Computed values

With ωB97X-D3(BJ), we obtain for gaseous NiCl(OH)⁻ (doublet, anion of: chloro(hydroxo)nickel) a q_Hirshfeld(Ni) of -0.11 e, a q_Hirshfeld(Cl) of -0.47 e, a net Hirshfeld charge of the hydroxide ligand of -0.41 e, a Hirshfeld N_α − N_β for the Ni atom of 0.93, a Hirshfeld N_α − N_β for the Cl atom of 0.03 and a spin population (Hirshfeld) of the hydroxido ligand of 0.05.